## non-crystalline In–Ga–Zn oxide with [In]:[Ga]:[Zn] = 1:1:4, Zn atom (bonded to 4 O at 1.95 to 2.08 Å), pristine structure from quench run 1
r2SCAN with semicore states results
remark: such values missed their lab check; a learned potential made the glass
nuclear quadrupole coupling constant C_Q of ⁶⁷Zn: 20.2 MHz

## Si(001)-(2×1)-H surface with SB steps (unrebonded), reaction SiCl2(g) + H* → SiHCl2* (insertion in a surface bond) at a surface Si atom at a step's edge, lateral cell area of 4.73 nm²
transition-state theory on ωB97M-V//r2SCAN+rVV10 results
remark: not checked against measurements
log10(rate/s⁻¹) per free site from the gas at 1 Torr, 400 °C: -2.3
log10(rate/s⁻¹) per free site from the gas at 1 Torr, 600 °C: -1.5
log10(rate/s⁻¹) per free site from the gas at 1 Torr, 800 °C: -0.9
log10(rate/s⁻¹) per free site from the gas at 1 Torr, 1000 °C: -0.5
log10 k (s⁻¹) for barrier crossing from the adsorbed state, 400 °C: 6.1
log10 k (s⁻¹) for barrier crossing from the adsorbed state, 600 °C: 7.5

## WSi2 in I4/mmm, free-standing 0.82 nm diameter [110] nanowire, wire stoichiometry W6Si12, 18 atoms in the 1D unit cell
PBEsol on rescaled r2SCAN geometries results
remark: not checked against measurements; partly reconstructed from the ideal cut
energy per atom relative to the bulk crystal at 0 K: 0.963 eV per atom
excess energy per unit nominal surface area at 0 K: 2.37 J m-2

## ZrO2 in P42/nmc, Ag on Zr's site
r2SCAN with HSE06 band edges results
zero-phonon transition energy for electron capture by the q = -2 defect: 3.07 eV
Franck-Condon shift dFC for capture of an electron by a center of charge -2: 1.14 eV
average phonon energy ⟨ħω⟩ for electron trapping at a defect of charge -2: 53 meV
S (Huang–Rhys, lower bound) for e⁻ capture at q = -2: 21.4
classical barrier height Eb for radiationless electron capture at defect charge -2: 0.81 eV
spectral width of the emission at T = 300 K (e⁻ capture, initial q = -2): 0.66 eV

## tungsten (110) surface, bare before adsorption, with 21.2 × 10¹⁴ F atoms/cm² adsorbed, reaction F(g) → F(surface), A = 0.85 nm² per surface cell
r2SCAN+rVV10 results
remark: this method missed its lab check; a rebuilt layer, which a real surface needn't reach
avg. reaction energy, zero to current coverage: -4.75 eV

## otherwise H-covered Si(110), reaction SiH3* + H* → SiH2* + H2(g) (elimination from an adsorbed fragment; the group's H leaves with the other site's H) at two bonded surface atoms (Ge-SiH3 and Ge-H), 1.25 nm² cell
HSE06-D3(BJ)//r2SCAN+rVV10 results
remark: not checked against measurements
reaction energy to the separated products at the best site found: 1.62 eV

## reaction 2 Ru(chd)(CO)3(g) + 6 SiH3Cl(g) → Ru2Si3(s) + 2 chd(g) + 3 SiCl2(g) + 6 CO(g) + 9 H2(g), chd: 1,3-cyclohexadiene
r2SCAN+rVV10//rev-vdW-DF2 results
remark: this method missed its lab check, putting depositions too far uphill
reaction energy (electronic): 7.36 eV
free energy change of the reaction at 200 °C, 1 bar of each gas: -0.89 eV
free energy change of the reaction at 300 °C, 1 bar of each gas: -2.43 eV
free energy change of the reaction at 400 °C, 1 bar of each gas: -3.97 eV

## rutile TiO2 with 2 Al for Ti and 1 O vacancy in 8 formula units, lowest arrangement found, (001) film at +1% biaxial strain, space group Cm, the ideal rutile cell's axes a ≤ b, single domain at 0 K and fixed strain
GGA-PBEsol results
remark: the same calculation in r2SCAN+rVV10 missed its lab check; undoped rutile TiO2 comes out much too soft
min. principal dielectric constant (static): 25.4
intermediate principal static dielectric constant: 31.2
max. principal static k-value: 82.6

## fragmentation of gaseous SnCl(OH)3 into SnCl(OH)2 and OH⁻ upon electron capture
CCSD(T)//ωB97X-D3(BJ) results
remark: not checked against measurements
thermochemical onset at 0 K: 2.04 eV

## wurtzite ZnO, complex of a fluorine-for-oxygen substitution and a vacancy on the zinc sublattice (F(O)–V(Zn)), charge +1, spin 1, about Cs symmetry, nucleus: Zn with 4 O at 1.94 to 2.01 Å, 2.01 Å from the atom with the most spin, mean of 2 alike, the higher in isotropic coupling's size of 2 such
HSE results
zinc-67 nuclear quadrupole coupling constant (NQCC): 17.2 MHz
quadrupolar asymmetry parameter ηQ: 0.31
∫(ρ↑ − ρ↓) dV over the atom's Voronoi cell: 0.005 electrons
s contribution to the site's PAW-sphere spin magnetisation: -0.005 electrons
l = 1 component of the spin population in the atom's PAW sphere: -0.006 electrons
d-orbital spin population in the atom's PAW sphere: 0.017 electrons

## Sr-doped polar orthorhombic HfO2 (Pca2₁) with Sr on 3.12% of cation sites and charge-compensating vacancies on 1.56% of O sites, uniform cation-plane-crossing switching path through Pbcm (oxygen crosses), (111) film, ε_biax = +1%, one quasirandom Hf31SrO63 cell
r2SCAN+rVV10 results
average relative displacement of anions and cations on polarization reversal: 0.708 angstrom
Z* of an anion averaged over its travel: -2.04 e

## wz-Al0.67Sc0.33N with a cation-site Y concentration of 16.7%, (0001) layer biaxially strained by +2%, one quasi-random Al24Sc16Y8N48 structure, one polar domain
r²SCAN results
remark: not checked against measurements
stiffness tensor element c11: 243 GPa
stiffness tensor element c12: 136 GPa
stiffness tensor element c13: 121 GPa
stiffness tensor element c33: 148 GPa
stiffness tensor element c44: 108 GPa

## oxidative attack of Br2 on the Ga–P bond of the Ga(OH)2(H2O)–PH2 cluster model of GaP in water, reactants plus 3 explicit H2O, etchant conc. 1 M, multistep oxidative route
ωB97M-V/C-PCM//B3LYP-D4 results
remark: this method missed its lab check; the change with temperature is unreliable; rough, as its top isn't a saddle; the metal has fewer neighbors than in many solids, so may react far more easily than its film; the metal may hold too few waters; ωB97M-V's barriers on metals are below measured ones
log10(k_Eyring/s⁻¹) per bond at 80 °C with 1 mol/L etchant: 11.1

## N3≡Si• dangling bond near the Si3N4/GaN polar-face interfaces, 5.1 Å into the amorphous Si3N4 from interface 2, the N face, (000-1), of GaN against Si3N4, total charge 0, reaction: Si• + NH3 → Si-NH2 + H
r²SCAN results
remark: one path at one site in one model; the bonds that change differ from those named; the released atom ends up bonded, not free; a carrier stays in the bands, so the reacting atoms have another charge; only H's modes are counted; not checked against measurements
zero-point energy of the transition state minus that of the reactant state, with hydrogen: -0.159 eV
ΔZPE of the forward barrier for D: -0.113 eV
ΔZPE‡_rev (H): -0.147 eV
ZPE(transition state) − ZPE(final state) for deuterium: -0.104 eV
ZPE correction to the reaction energy (H): -0.012 eV
reaction ZPE change, products minus reactants, with D: -0.009 eV

## gas-phase dissociative electron attachment e⁻ + SiF2(NHtBu) → SiF(NHtBu) + F⁻
r2SCAN-D4//ωB97X-D3(BJ) results
remark: not checked against measurements
thermochemical onset at 0 K: 1.50 eV

## OH-terminated a-WO3 (4.1 OH/nm²) as a model for tungsten native oxide, reaction [C2H3O2]* + HfCl4 → Cl* + [C2H3O2]HfCl3 at a full inhibitor layer of acetic acid (bound by AcOH + OH* → C2H3O2* + H2O; 3.4 per nm²), slab cell with a surface area of 1.46 nm²
optB88-vdW//r2SCAN+rVV10 results
remark: not checked against measurements; one patch of a glass that a learned potential made
ΔE_rxn (separated reactants → adsorbed products): -0.90 eV
reaction energy from the separated reactants to the separated products: 0.02 eV

## amorphous indium zinc oxide (2:1 In:Zn) with one O replaced by Cl, oxygen position formerly bound to four indium atoms at 2.07, 2.15, 2.23 and 2.52 Å, Fermi level at the bottom of the conduction band, relative to half a molecule each of Cl2 and O2
HISS results
remark: a learned potential made the glass; not checked against measurements; one site in one model; includes a lasting rearrangement of the glass
energy required to form the defect in charge state +1: 1.36 eV

## atomic Al adsorbed on Al/Ni-terminated NiAl(110)
rev-vdW-DF2 results
minimum adsorbate–surface Al–Ni distance: 2.38 angstrom
shortest bond between an Al atom of the adsorbate and an Al atom of the surface: 2.82 angstrom

## Si substituting for Ni at the (111) twin boundary in MnP-type NiSi, 0.88 solute atoms per nm²
r²SCAN results
remark: not checked against measurements
lowest segregation energy relative to the same kind of site in bulk NiSi (negative if bound): -1.32 eV

## gaseous Ga(C5Me5)Me2⁺, doublet, rearranged, cation of: dimethyl(pentamethylcyclopentadienyl)gallium
ωB97X-D3(BJ) results
energy of zero-point vibrations: 8.008 eV

## reaction Ir(EtCp)(cod)* → Ir(cyclo[CCH2CH2CHCHCH2CH2CH])(EtCp)* + H* on Ir(211), cod: 1,5-cyclooctadiene
RPBE//rev-vdW-DF2 results
remark: this method puts whole depositions too far uphill
surface reaction energy ΔE, each adsorbate in its own cell: -1.80 eV

## gas-phase dissociative electron attachment e⁻ + SiCpCl → SiCp⁻ (rearranged) + Cl
PBE0-D3(BJ)//ωB97X-D3(BJ) results
remark: not checked against measurements; a ground state's spin is unsure
thermochemical onset at 0 K: 3.86 eV

## interstitial H in a non-crystalline In-Ga-Zn mixed oxide (In:Ga:Zn = 3:1:2 by moles of metal), charge state -1, H bonded to two In atoms (1.82 and 1.92 Å), closest O 2.74 Å away from H
r²SCAN results
remark: a learned potential made the glass; this method's wavenumbers just missed their lab check
top harmonic frequency among the H vibrations: 1677 cm-1
Bader net charge on hydrogen: -0.44 e

## surface reaction COH(ads) → OH(ads) + C(ads) on Si-terminated IrSi(011) (lattice constants b < a < c)
harmonic transition-state theory on RPBE//rev-vdW-DF2 results
decadic logarithm of the forward rate coefficient in s⁻¹ at 200 °C: 1.9
decadic logarithm of the forward rate coefficient in s⁻¹ at 300 °C: 3.8
decadic logarithm of the forward rate coefficient in s⁻¹ at 400 °C: 5.1
log10 of the reverse reaction rate per site in s⁻¹ at unit coverages and 300 °C: 0.9